Relaxed structures from a DFT study of interstitial O near the interface of amorphous Al2O3 on amorphous SiO2

They can include metastable forms and reference structures, such as a clean host or a free molecule. Learned potentials proposed many of the starting structures, and made any amorphous part.

A periodic cell (Al52O149Si35, charge -2), relaxed in r2SCAN:
236
Lattice="11 0 0 0 11 0 0 0 24.3453" pbc="T T T"
Al 2.369 8.401 0.071
Al 5.332 0.976 0.155
Al 2.47 2.882 0.178
O 2.845 6.304 0.225
Si 7.104 7.387 0.265
O 1.022 1.909 0.386
Si 8.866 5.116 0.421
O 4.183 8.655 0.368
O 4.047 2.131 0.531
Al 5.953 4.786 0.597
O 2.412 10.264 0.627
Al 0.905 0.173 0.808
Al 10.484 2.764 0.863
O 7.607 4.322 1.135
O 9.383 1.511 1.181
O 6.029 6.515 1.174
Al 9.828 7.734 1.266
O 8.064 8.277 1.269
O 9.533 6.001 1.64
O 1.834 7.967 1.707
Al 3.867 9.939 1.669
O 5.135 0.163 1.756
O 2.592 3.656 1.803
Al 2.345 6.281 1.965
O 5.395 4.07 2.082
Al 4.128 2.916 2.221
O 10.887 3.504 2.401
O 0.625 10.811 2.539
Al 8.489 1.246 2.601
O 10.495 8.502 2.636
O 7.477 10.814 2.805
Al 5.382 6.762 2.924
O 5.742 8.463 2.9
Al 1.248 9.132 2.93
Al 7.375 9.072 2.863
Al 7.097 4.094 3.015
Al 10.284 5.108 3.009
O 1.145 5.494 2.958
O 7.056 2.249 3.111
O 3.644 6.403 3.2
O 3.061 9.813 3.215
Al 5.904 0.834 3.306
Al 1.463 3.64 3.253
O 4.39 1.945 3.654
O 8.724 4.363 3.672
O 1.627 1.946 3.925
O 6.344 5.609 3.892
Al 0.317 0.798 3.975
O 9.61 1.335 3.971
O 8.348 8.367 4.108
O 10.133 6.246 4.321
Al 10.173 7.97 4.385
O 2.735 4.021 4.455
O 0.981 8.465 4.547
Al 3.844 10.213 4.744
O 5.526 10.78 4.705
Al 2.987 5.71 4.841
Al 3.134 2.272 5.024
O 10.838 3.406 5.337
Al 9.419 2.376 5.403
Al 9.119 5.174 5.366
O 0.231 10.822 5.481
O 2.953 0.459 5.629
O 3.562 8.721 5.642
Al 6.209 5.931 5.749
O 4.418 5.649 5.778
Al 7.882 8.193 5.846
O 8.368 3.627 6.04
O 7.963 6.364 5.96
Al 1.872 8.24 6.026
O 7.948 10.027 6.132
O 1.982 6.512 6.193
O 6.091 7.725 6.18
O 9.806 8.334 6.201
Al 6.473 -0.001 6.28
Al 9.668 10.418 6.478
O 6.554 1.658 6.553
Al 1.575 0.039 6.673
O 9.507 1.245 6.724
O 3.594 2.888 6.678
O 10.257 5.492 6.745
Al 0.011 3.96 6.989
O 6.125 4.572 6.974
Al 4.719 8.494 6.958
Al 7.114 3.144 7.142
Al 4.378 4.514 7.262
O 5.536 10.008 7.324
O 1.65 9.391 7.375
O 1.221 1.49 7.579
O 1.616 4.196 7.562
Al 9.835 6.876 7.744
Al 1.885 5.876 8.03
Al 2.509 2.736 8.165
O 10.097 10.503 8.205
Al 10.525 1.338 8.345
O 10.155 3.155 8.349
O 3.664 5.879 8.281
O 3.953 8.693 8.527
O 0.424 6.842 8.592
O 8.75 8.127 8.557
O 8.664 5.701 8.763
O 7.382 3.28 8.923
O 4.345 3.625 8.962
Al 2.418 9.303 9.133
Al 5.606 9.649 9.113
Al 8.98 4.046 9.34
Al 8.92 9.733 9.277
O 7.297 10.394 9.313
Al 7.695 7.01 9.431
O 6.18 7.929 9.646
O 2.137 10.867 9.69
O 2.001 2.692 9.845
O 5.059 0.169 9.893
Al 5.898 3.625 9.865
O 1.873 5.339 9.893
Al 3.841 5.262 10.053
O 10.882 1.149 10.153
O 5.726 5.294 10.357
Al 0.661 6.663 10.447
O 1.851 8.031 10.387
Al 6.755 0.694 10.526
O 8.383 1.396 10.704
Al 1.715 1.193 10.75
O 9.736 4.27 10.899
O 9.512 10.005 10.871
Si 9.688 0.569 11.146
Al 1.623 3.96 11.118
O 10.25 7.382 11.15
O 3.877 9.192 11.147
O 5.992 2.437 11.159
O 4.013 6.702 11.179
O 7.748 6.792 11.174
Al 5.853 6.98 11.252
Al 4.393 10.779 11.54
O 3.362 4.111 11.607
Si 3.034 7.939 11.55
O 3.044 0.906 12
O 6.206 10.927 12.011
O 0.971 2.577 12.108
O 1.032 5.506 12.11
Si 9.021 7.193 12.152
O 7.609 4.037 12.376
Si 9.169 4.401 12.42
O 10.187 0.83 12.663
Si 6.487 2.939 12.695
O 5.959 7.836 12.799
O 2.317 7.621 12.966
O 9.286 5.877 13.056
O 8.517 8.363 13.145
Si 3.676 3.892 13.22
Si 10.881 2.166 13.259
O 5.287 3.845 13.331
O 4.375 10.511 13.342
O 9.91 3.423 13.448
Si 1.744 6.153 13.437
O 7.024 1.673 13.505
Si 5.972 0.287 13.676
Si 3.486 0.936 13.78
Si 7.017 8.509 13.818
O 3.015 2.584 13.863
O 2.96 5.193 13.931
O 6.812 10.043 14.337
O 2.293 0.175 14.615
O 4.933 1.259 14.602
O 0.683 6.396 14.628
O 0.284 1.803 14.776
O 7.033 7.673 15.23
Si 1.118 0.674 15.56
Si 0.025 6.534 16.082
O 0.205 10.437 16.064
O 10.395 8.007 16.338
O 9.856 5.444 16.391
Si 6.893 7.82 16.812
O 1.717 1.316 16.905
O 1.191 6.306 17.178
Si 10.72 9.366 17.157
O 5.442 7.275 17.287
O 7.12 9.387 17.289
O 7.836 6.706 17.524
O 8.214 1.173 17.59
O 1.703 3.78 17.69
Si 8.899 5.519 17.703
O 8.277 4.002 17.936
O 3.283 8.391 17.963
O 9.477 9.942 18.006
Si 7.999 10.564 18.026
Si 1.848 2.257 18.162
Si 1.875 5.291 18.209
O 3.432 5.727 18.257
Si 4.249 7.136 18.319
O 0.769 9.008 18.331
Si 8.065 2.506 18.564
O 3.294 2.031 18.866
O 9.785 6.079 18.953
Si 2.215 9.025 18.987
O 6.575 2.281 19.21
O 0.758 1.805 19.303
O 2.58 10.539 19.338
O 7.308 10.744 19.503
O 1.151 5.33 19.675
O 9.088 2.407 19.849
Si 3.34 0.817 19.936
O 4.705 7.242 19.892
Si 6.366 0.928 20.104
O 4.85 0.407 20.171
Si 10.693 5.765 20.254
O 2.309 8.112 20.334
Si 0.837 1.426 20.888
O 9.777 4.689 21.029
Si 3.62 7.506 21.077
O 2.438 1.286 21.234
Si 9.576 3.131 21.228
O 0.073 0.089 21.357
O 10.955 6.85 21.394
O 6.657 1.256 21.629
O 0.037 2.579 21.69
O 3.313 6.182 21.943
O 4.266 8.612 22.067
O 9.912 8.999 22.148
O 8.481 2.897 22.394
Si 10.99 7.877 22.631
Si 10.15 10.527 22.584
O 8.753 0.312 22.748
Si 7.705 1.533 22.807
O 1.511 8.341 22.938
O 2.457 4.036 23.273
Si 3.388 5.341 23.324
Si 5.035 9.121 23.363
O 5.116 10.693 23.386
O 6.452 8.338 23.513
O 4.925 4.888 23.6
O 7.987 6.21 23.886
O 10.849 10.474 24.022
O 6.837 1.737 24.149
O 10.463 7.371 24.071
O 9.967 4.126 24.223

A periodic cell (Al52O149Si35, charge -2), relaxed in r2SCAN:
236
Lattice="11 0 0 0 11 0 0 0 24.3453" pbc="T T T"
Al 2.409 8.594 0.092
Al 5.348 0.945 0.167
Al 2.534 2.905 0.159
Si 7.17 7.396 0.213
O 2.943 6.179 0.254
O 4.23 8.608 0.291
O 1.089 1.939 0.415
Si 8.943 5.14 0.429
O 4.096 2.142 0.53
Al 6.023 4.793 0.559
O 2.572 10.299 0.726
Al 1.061 0.201 0.851
Al 10.55 2.791 0.883
O 7.677 4.338 1.122
O 6.109 6.527 1.145
O 9.424 1.557 1.176
O 8.112 8.318 1.21
Al 9.879 7.762 1.275
O 9.575 6.034 1.665
O 1.887 7.978 1.672
O 5.189 0.158 1.765
O 2.637 3.687 1.786
Al 4.159 9.714 1.83
Al 2.39 6.287 1.929
O 5.447 4.093 2.041
Al 4.177 2.947 2.198
O 10.924 3.55 2.426
Al 8.518 1.28 2.585
O 10.558 8.527 2.641
O 5.654 8.574 2.647
O 0.719 10.816 2.561
Al 7.368 9.117 2.768
O 7.52 10.844 2.789
Al 5.399 6.803 2.868
Al 7.135 4.12 2.987
Al 10.319 5.149 3.049
O 1.195 5.542 2.987
Al 1.355 9.132 2.955
O 7.091 2.279 3.106
Al 1.52 3.677 3.232
O 3.676 6.454 3.186
Al 5.918 0.87 3.292
O 3.155 9.705 3.292
O 4.435 1.997 3.643
O 8.744 4.413 3.689
O 6.355 5.645 3.84
O 1.661 1.984 3.915
Al 0.356 0.825 3.962
O 9.647 1.361 3.951
O 8.288 8.307 3.98
O 2.778 4.064 4.438
O 10.164 6.269 4.386
Al 10.199 8.008 4.356
O 1.037 8.463 4.567
O 5.523 10.749 4.622
Al 2.956 5.768 4.822
Al 3.886 10.109 4.863
Al 3.164 2.287 4.992
Al 9.436 2.367 5.404
O 10.865 3.377 5.397
Al 9.096 5.206 5.397
O 0.262 10.866 5.468
O 2.991 0.454 5.616
Al 6.187 5.979 5.666
Al 7.855 8.221 5.73
O 4.38 5.737 5.791
O 6.04 7.799 5.779
O 3.549 8.659 5.823
O 8.364 3.615 6.027
O 7.94 6.394 6.004
O 9.777 8.52 6.042
Al 1.848 8.238 6.097
O 7.899 10.045 6.084
O 1.92 6.497 6.245
Al 6.423 10.978 6.184
O 6.504 1.641 6.449
Al 9.644 10.37 6.437
Al 1.593 0.076 6.62
O 3.538 2.917 6.647
O 9.514 1.21 6.707
O 10.195 5.452 6.832
O 6.081 4.572 6.889
Al 7.045 3.127 7.047
Al 10.989 3.928 7.038
Al 4.859 8.264 7.077
Al 4.337 4.538 7.216
O 5.446 9.996 7.187
O 1.578 9.461 7.438
O 1.265 1.413 7.698
O 1.575 4.182 7.652
Al 9.742 6.667 7.993
Al 1.865 5.872 8.058
Al 2.544 2.763 8.223
O 9.991 10.465 8.216
Al 10.492 1.275 8.324
O 3.655 5.889 8.293
O 10.11 3.084 8.367
O 6.052 7.782 8.502
O 0.395 6.815 8.649
O 8.724 8 8.578
O 3.886 8.831 8.654
O 7.275 3.196 8.834
O 8.501 5.593 8.834
O 4.255 3.558 8.896
Al 5.572 9.62 8.914
Al 2.311 9.359 9.128
Al 8.855 3.922 9.305
Al 7.377 6.937 9.267
Al 8.911 9.58 9.303
O 7.224 10.102 9.479
O 5.036 0.149 9.704
Al 5.791 3.541 9.789
O 1.963 2.724 9.913
O 1.895 5.409 9.946
O 2.373 10.86 10.043
Al 3.801 5.373 10.112
O 10.885 1.061 10.159
O 5.63 5.181 10.415
O 1.827 8.13 10.428
Al 6.666 0.532 10.501
Al 0.645 6.699 10.495
O 8.319 1.187 10.675
Al 1.605 1.29 10.85
O 9.55 4.072 10.881
O 9.579 9.897 10.872
O 6.043 2.276 10.988
O 7.435 6.986 11.049
O 10.091 7.29 11.005
Si 9.676 0.463 11.138
O 4.037 6.894 11.143
Al 4.01 10.869 11.122
Al 1.627 4.011 11.193
O 3.319 4.235 11.663
Si 2.965 8.008 11.671
O 3.682 9.371 11.884
Al 5.635 6.407 12.022
Si 8.825 7.193 11.971
O 5.812 10.85 11.961
O 3.111 1.083 12.073
O 0.813 5.468 12.078
O 0.929 2.553 12.168
O 7.441 3.953 12.401
Si 9.007 4.337 12.372
Si 6.447 2.724 12.548
O 10.122 0.823 12.653
O 9.001 5.856 12.871
O 2.084 7.537 12.936
O 5.97 7.821 13.022
O 8.533 8.348 13.07
O 5.08 3.037 13.231
Si 10.774 2.171 13.286
Si 3.844 4.218 13.296
O 4.972 5.412 13.267
O 7.098 1.496 13.392
O 9.798 3.432 13.438
Si 6.111 0.198 13.52
Si 1.481 6.11 13.455
Si 3.326 1.325 13.716
Si 7.122 8.448 13.898
O 2.608 5.169 14.031
O 2.992 2.85 14.08
O 4.699 0.575 14.203
O 6.867 10.017 14.279
O 2.21 0.348 14.434
O 0.343 6.441 14.56
O 0.131 1.8 14.814
O 7.289 7.742 15.358
Si 1.089 0.709 15.52
O 0.293 10.4 16.034
Si 10.869 6.568 16.081
O 10.312 8.056 16.415
O 9.679 5.524 16.454
O 1.744 1.331 16.848
Si 6.912 7.904 16.902
O 1.107 6.274 17.079
O 5.403 7.391 17.194
Si 10.724 9.416 17.177
O 7.107 9.486 17.348
O 8.157 1.278 17.625
O 1.685 3.775 17.674
O 7.75 6.803 17.749
Si 8.819 5.606 17.827
O 3.217 8.403 17.917
O 9.498 10.095 17.971
Si 1.86 2.254 18.131
O 8.197 4.093 18.055
Si 1.844 5.309 18.125
O 3.401 5.756 18.111
Si 8.003 10.664 18.063
Si 4.214 7.162 18.229
O 0.739 9.057 18.38
Si 8.036 2.583 18.646
O 3.314 2.024 18.822
O 9.784 6.143 19.021
Si 2.208 9.043 18.994
O 0.776 1.784 19.273
O 6.566 2.339 19.319
O 2.633 10.546 19.324
O 1.169 5.386 19.616
O 7.356 10.81 19.557
O 4.683 7.217 19.8
Si 3.37 0.836 19.924
O 9.104 2.453 19.884
O 4.877 0.45 20.217
Si 6.394 0.964 20.185
Si 10.738 5.799 20.28
O 2.331 8.126 20.331
Si 0.864 1.436 20.868
Si 3.661 7.506 21.04
O 9.837 4.713 21.065
O 2.463 1.312 21.208
Si 9.614 3.158 21.268
O 0.11 0.101 21.355
O 0.037 6.866 21.427
O 6.722 1.246 21.705
O 0.083 2.593 21.678
O 3.377 6.202 21.94
O 4.357 8.633 21.97
O 9.988 9.02 22.207
O 8.536 2.904 22.447
Si 10.241 10.552 22.63
Si 0.073 7.894 22.664
O 8.844 0.33 22.826
Si 7.771 1.533 22.884
O 1.593 8.375 22.954
O 2.569 3.996 23.2
Si 3.477 5.321 23.304
Si 5.085 9.107 23.305
O 5.176 10.678 23.369
O 5.035 4.888 23.533
O 6.507 8.323 23.451
O 8.077 6.222 23.866
O 0.01 10.514 24.035
O 10.55 7.378 24.1
O 6.875 1.713 24.208
O 10.059 4.162 24.239

A periodic cell (Al52O149Si35, charge -1, net moment 1 μB), relaxed in r2SCAN:
236
Lattice="11 0 0 0 11 0 0 0 24.3453" pbc="T T T"
Al 2.387 8.439 0.048
Al 5.361 1.01 0.138
Al 2.491 2.912 0.149
O 2.88 6.347 0.217
Si 7.123 7.42 0.266
O 1.033 1.955 0.364
Si 8.885 5.152 0.419
O 4.194 8.713 0.353
O 4.067 2.158 0.503
Al 5.985 4.822 0.598
O 2.401 10.316 0.582
Al 0.888 0.217 0.768
Al 10.501 2.806 0.854
O 7.637 4.349 1.143
O 9.418 1.536 1.176
O 6.059 6.548 1.189
Al 9.852 7.763 1.248
O 8.094 8.316 1.255
O 9.536 6.04 1.646
Al 3.848 10.019 1.617
O 5.15 0.205 1.744
O 1.874 8.024 1.696
O 2.628 3.691 1.771
Al 2.381 6.34 1.953
O 5.422 4.098 2.077
Al 4.159 2.938 2.188
O 10.9 3.54 2.403
O 0.618 10.859 2.508
Al 8.502 1.274 2.583
O 10.532 8.519 2.619
O 7.494 10.839 2.803
O 1.16 5.543 2.908
Al 5.42 6.794 2.94
O 5.791 8.484 2.922
Al 7.412 9.097 2.851
Al 1.263 9.188 2.908
Al 7.12 4.113 3.014
Al 10.301 5.147 2.999
O 7.074 2.275 3.105
Al 1.503 3.7 3.196
O 3.673 6.452 3.212
O 3.059 9.899 3.171
Al 5.925 0.863 3.296
O 4.405 1.988 3.641
O 8.746 4.395 3.691
Al 0.317 0.873 3.928
O 1.644 2.009 3.885
O 6.349 5.606 3.92
O 9.604 1.375 3.965
O 8.396 8.365 4.082
O 10.176 6.255 4.343
O 2.745 4.093 4.432
Al 10.215 7.985 4.362
O 1.003 8.523 4.539
Al 3.843 10.3 4.689
O 5.535 10.826 4.709
Al 3.027 5.768 4.838
Al 3.135 2.35 4.995
Al 9.416 2.363 5.43
O 10.868 3.332 5.422
Al 9.142 5.177 5.375
O 0.233 10.886 5.444
O 2.966 0.543 5.593
O 3.562 8.803 5.57
Al 6.225 5.926 5.758
Al 7.902 8.196 5.8
O 4.414 5.712 5.854
O 7.996 6.368 6.014
O 6.113 7.74 6.026
Al 1.895 8.326 6.022
O 8.371 3.632 6.062
O 7.961 10.023 6.104
O 2.008 6.585 6.193
O 9.841 8.352 6.187
Al 6.482 10.994 6.287
Al 9.678 10.397 6.466
Al 1.573 0.152 6.589
O 6.569 1.646 6.602
O 9.503 1.215 6.739
O 3.516 2.96 6.666
O 10.308 5.478 6.748
Al 4.769 8.512 6.819
Al 10.999 3.924 7.05
O 6.106 4.573 7.013
Al 7.111 3.146 7.165
Al 4.348 4.522 7.298
O 5.619 9.945 7.344
O 1.647 9.538 7.355
O 1.248 1.454 7.702
O 1.565 4.223 7.7
Al 9.859 6.885 7.69
Al 1.866 5.931 7.955
O 10.024 10.472 8.224
Al 2.536 2.785 8.265
O 3.879 8.614 8.312
Al 10.488 1.292 8.352
O 10.122 3.093 8.38
O 3.577 5.8 8.4
O 0.478 6.96 8.526
O 8.756 8.077 8.524
O 8.729 5.645 8.758
O 4.258 3.505 8.948
O 7.347 3.267 8.963
Al 2.47 9.381 9.016
Al 5.532 9.502 9.143
Al 8.863 9.657 9.283
Al 8.969 4.004 9.364
Al 7.717 6.931 9.368
O 6.15 7.717 9.481
O 7.209 10.188 9.501
O 5.036 0.285 9.649
Al 5.801 3.581 9.838
O 1.887 2.728 9.938
O 2.389 10.878 9.957
O 10.815 1.034 10.185
Al 3.71 5.314 10.203
O 1.753 5.447 10.165
Al 0.74 6.923 10.343
O 1.924 8.248 10.294
O 5.592 5.209 10.425
Al 6.609 0.619 10.495
O 4.25 9.094 10.624
Al 1.565 1.235 10.815
O 8.26 1.207 10.821
O 9.747 4.116 10.921
O 9.526 9.861 10.862
O 7.76 6.753 11.118
Al 4.008 10.818 11.062
Si 9.615 0.418 11.187
O 5.913 2.41 11.153
Al 5.833 6.941 11.177
O 10.292 7.259 11.166
Al 1.479 3.941 11.264
O 4.002 6.776 11.252
Si 3.054 8.091 11.566
O 3.287 4.108 11.684
O 5.745 10.92 11.947
O 3.092 1.018 12.037
Si 9.031 7.093 12.126
O 0.908 2.341 12.205
O 7.572 4.006 12.309
Si 9.157 4.306 12.419
O 3.352 9.429 12.475
Si 6.414 2.975 12.629
O 0.858 4.921 12.596
O 1.926 7.32 12.553
O 10.076 0.66 12.719
O 6 7.794 12.734
O 9.245 5.782 13.048
O 8.562 8.272 13.127
Si 10.739 2.014 13.319
Si 3.668 4.03 13.281
O 5.272 3.857 13.369
Si 6.056 0.262 13.495
O 6.858 1.688 13.516
O 9.727 3.235 13.458
Si 1.623 6.016 13.472
Si 3.221 1.125 13.671
Si 7.056 8.432 13.754
O 3.055 2.704 14.012
O 3.04 5.341 14.006
O 6.856 10.026 14.118
O 4.637 0.563 14.206
O 2.113 0.222 14.421
O 0.689 6.484 14.702
O 0.111 1.723 14.861
O 7.008 7.724 15.218
Si 1.058 0.638 15.571
Si 0.008 6.543 16.14
O 0.27 10.369 16.144
O 9.84 5.44 16.406
O 10.342 7.998 16.424
O 1.829 1.324 16.796
Si 6.876 7.843 16.81
O 1.171 6.301 17.232
Si 10.7 9.339 17.244
O 5.418 7.296 17.258
O 7.112 9.419 17.269
O 7.82 6.727 17.511
O 8.178 1.192 17.575
O 1.71 3.761 17.66
Si 8.876 5.533 17.713
O 8.234 4.023 17.929
O 3.224 8.338 17.93
O 9.46 9.982 18.039
Si 7.978 10.591 18.04
Si 1.873 2.232 18.103
Si 1.87 5.262 18.225
O 3.432 5.698 18.267
Si 4.232 7.119 18.299
O 0.722 8.977 18.431
Si 8.037 2.527 18.557
O 3.308 2.014 18.829
O 9.767 6.09 18.961
Si 2.21 9 18.991
O 0.758 1.728 19.195
O 6.547 2.298 19.197
O 2.622 10.519 19.254
O 7.291 10.77 19.512
O 1.127 5.271 19.679
O 9.074 2.425 19.826
Si 3.339 0.798 19.9
O 4.72 7.262 19.858
Si 6.352 0.959 20.115
O 4.846 0.416 20.192
Si 10.681 5.757 20.258
O 2.337 8.122 20.349
Si 0.815 1.409 20.802
O 9.733 4.708 21.034
Si 3.663 7.527 21.07
O 2.404 1.244 21.174
Si 9.591 3.139 21.203
O 10.994 0.117 21.293
O 10.988 6.835 21.391
O 6.653 1.332 21.626
O 0.088 2.624 21.574
O 3.364 6.206 21.935
O 4.308 8.642 22.047
O 9.93 8.985 22.121
O 8.567 2.848 22.413
Si 10.123 10.522 22.544
Si 0.015 7.877 22.616
O 8.694 0.244 22.728
Si 7.721 1.524 22.805
O 1.528 8.361 22.92
O 2.484 4.076 23.256
Si 3.422 5.373 23.32
Si 5.061 9.158 23.349
O 5.145 10.729 23.368
O 6.47 8.367 23.514
O 4.956 4.916 23.604
O 7.997 6.237 23.886
O 10.848 10.515 23.969
O 10.491 7.379 24.062
O 6.875 1.756 24.156
O 9.991 4.171 24.22

A periodic cell (Al52O149Si35, charge -1, net moment 1 μB), relaxed in r2SCAN:
236
Lattice="11 0 0 0 11 0 0 0 24.3453" pbc="T T T"
Al 2.375 8.38 0.063
Al 5.337 0.974 0.153
Al 2.477 2.884 0.173
O 2.85 6.308 0.216
Si 7.109 7.384 0.262
O 1.031 1.91 0.384
Si 8.877 5.116 0.419
O 4.187 8.657 0.369
O 4.051 2.129 0.53
Al 5.966 4.782 0.59
O 2.403 10.257 0.617
Al 0.901 0.172 0.791
Al 10.494 2.766 0.856
O 7.621 4.321 1.138
O 9.393 1.513 1.175
O 6.036 6.512 1.175
Al 9.832 7.735 1.258
O 8.068 8.273 1.27
O 9.545 6.001 1.64
O 1.836 7.955 1.703
Al 3.854 9.949 1.65
O 5.134 0.159 1.755
O 2.603 3.661 1.801
Al 2.354 6.271 1.959
O 5.407 4.067 2.078
Al 4.139 2.915 2.213
O 10.897 3.505 2.399
O 0.627 10.806 2.526
Al 8.49 1.242 2.586
O 10.498 8.5 2.631
O 7.479 10.809 2.802
Al 5.395 6.751 2.92
O 5.76 8.447 2.929
Al 1.25 9.128 2.914
Al 7.384 9.067 2.859
Al 7.107 4.088 3.007
Al 10.296 5.107 3.006
O 1.161 5.492 2.975
O 7.064 2.244 3.114
Al 1.472 3.634 3.249
O 3.656 6.394 3.197
O 3.063 9.806 3.206
Al 5.91 0.828 3.298
O 4.398 1.943 3.651
O 8.736 4.353 3.678
O 1.633 1.937 3.922
O 6.354 5.599 3.898
Al 0.317 0.796 3.952
O 9.612 1.331 3.961
O 8.361 8.379 4.116
O 10.135 6.248 4.317
Al 10.177 7.971 4.375
O 2.739 4.008 4.462
O 0.983 8.47 4.541
Al 3.851 10.207 4.727
O 5.53 10.78 4.708
Al 2.996 5.699 4.822
Al 3.143 2.266 5.014
O 10.853 3.401 5.329
Al 9.425 2.384 5.379
Al 9.118 5.18 5.356
O 0.225 10.82 5.469
O 2.962 0.453 5.621
O 3.564 8.727 5.65
Al 6.211 5.923 5.748
O 4.423 5.627 5.774
Al 7.878 8.189 5.843
O 8.38 3.628 6.045
O 7.964 6.365 5.962
Al 1.874 8.236 6.011
O 7.947 10.02 6.146
O 1.995 6.509 6.189
O 6.088 7.716 6.2
O 9.815 8.324 6.212
Al 6.47 10.994 6.275
Al 9.666 10.42 6.467
Al 1.574 0.036 6.636
O 6.551 1.646 6.585
O 9.511 1.249 6.708
O 3.596 2.875 6.688
O 10.265 5.499 6.738
Al 0.018 3.97 6.968
O 6.134 4.567 6.994
Al 4.718 8.495 6.964
Al 7.125 3.136 7.136
Al 4.383 4.503 7.251
O 5.548 10.004 7.341
O 1.639 9.393 7.367
O 1.235 1.454 7.601
O 1.619 4.19 7.566
Al 9.852 6.903 7.713
Al 1.902 5.874 8.006
Al 2.499 2.726 8.157
O 10.081 10.512 8.204
Al 10.516 1.339 8.316
O 10.172 3.155 8.331
O 3.678 5.879 8.274
O 3.944 8.711 8.542
O 0.446 6.844 8.583
O 8.752 8.135 8.557
O 8.667 5.71 8.74
O 7.412 3.254 8.928
O 4.357 3.629 8.978
Al 2.374 9.282 9.101
Al 5.598 9.637 9.115
Al 9 4.066 9.297
Al 8.915 9.733 9.275
Al 7.698 7.009 9.412
O 7.286 10.399 9.367
O 6.181 7.928 9.644
O 1.998 2.673 9.848
Al 5.925 3.639 9.841
O 2.119 10.806 9.784
O 5.046 0.152 9.925
O 1.901 5.325 9.897
Al 3.863 5.255 10.035
O 10.832 1.162 10.151
O 5.758 5.3 10.348
Al 0.689 6.649 10.427
O 1.889 8.011 10.388
Al 6.723 0.698 10.536
Al 1.647 1.187 10.735
O 8.332 1.354 10.865
O 9.746 4.268 10.863
O 9.515 9.985 10.872
Al 1.637 3.951 11.121
O 10.293 7.385 11.132
Si 9.681 0.542 11.175
O 5.992 2.461 11.17
O 4.042 6.665 11.2
O 7.78 6.818 11.161
Al 5.879 6.993 11.25
O 3.948 9.135 11.217
Al 4.328 10.764 11.526
O 3.373 4.066 11.631
Si 3.053 7.896 11.561
O 3.015 0.905 11.994
O 6.078 0.011 12.084
O 0.976 2.566 12.132
O 1.034 5.471 12.113
Si 9.067 7.196 12.129
O 7.588 4.131 12.324
Si 9.174 4.418 12.373
O 10.235 0.784 12.681
Si 6.495 3.03 12.662
O 6.022 7.877 12.79
O 9.326 5.876 13.029
O 2.326 7.574 12.969
O 8.589 8.354 13.149
Si 3.666 3.86 13.241
Si 10.858 2.164 13.267
O 9.835 3.383 13.392
O 5.284 3.827 13.384
Si 1.727 6.12 13.45
O 4.028 10.284 13.373
O 7.105 1.818 13.565
Si 6.292 0.396 13.655
Si 3.323 0.857 13.705
Si 7.097 8.503 13.813
O 3.084 2.517 13.911
O 2.925 5.133 13.957
O 6.979 10.092 14.277
O 4.912 0.913 14.364
O 2.142 0.207 14.61
O 0.666 6.39 14.628
O 0.214 1.876 14.813
O 7.043 7.731 15.241
Si 1.012 0.726 15.608
Si 0.014 6.55 16.089
O 0.089 10.505 16.113
O 10.395 8.032 16.329
O 9.841 5.463 16.389
Si 6.889 7.842 16.833
O 1.698 1.34 16.915
O 1.183 6.324 17.177
Si 10.688 9.375 17.188
O 5.433 7.291 17.271
O 7.102 9.415 17.298
O 7.829 6.718 17.523
O 8.219 1.167 17.613
O 1.708 3.8 17.68
Si 8.891 5.526 17.711
O 8.274 4.004 17.936
O 3.288 8.419 17.96
O 9.449 9.902 18.074
Si 7.989 10.567 18.074
Si 1.838 2.284 18.178
Si 1.871 5.31 18.209
O 3.427 5.75 18.247
Si 4.246 7.156 18.316
O 0.776 9.025 18.32
Si 8.063 2.513 18.583
O 3.287 2.043 18.867
O 9.78 6.09 18.952
Si 2.217 9.042 18.99
O 6.565 2.287 19.206
O 0.745 1.84 19.312
O 2.567 10.558 19.343
O 7.291 10.756 19.538
O 1.145 5.337 19.67
Si 3.327 0.834 19.947
O 9.076 2.418 19.87
O 4.71 7.257 19.884
Si 6.35 0.95 20.125
O 4.837 0.423 20.183
Si 10.688 5.775 20.256
O 2.313 8.118 20.327
Si 0.825 1.446 20.897
O 9.768 4.703 21.029
Si 3.625 7.512 21.074
O 2.425 1.307 21.24
Si 9.568 3.147 21.247
O 0.059 0.105 21.344
O 10.957 6.862 21.387
O 6.634 1.304 21.644
O 0.028 2.594 21.707
O 3.321 6.183 21.933
O 4.266 8.615 22.068
O 9.909 9.007 22.137
O 8.476 2.915 22.414
Si 10.989 7.888 22.625
Si 10.136 10.537 22.571
O 8.737 0.32 22.726
Si 7.699 1.548 22.817
O 1.511 8.345 22.933
O 2.465 4.037 23.268
Si 3.397 5.341 23.315
Si 5.04 9.12 23.362
O 5.125 10.692 23.385
O 6.456 8.334 23.511
O 4.933 4.889 23.597
O 7.992 6.206 23.886
O 10.835 10.487 24.008
O 10.46 7.377 24.062
O 6.844 1.738 24.169
O 9.983 4.131 24.222
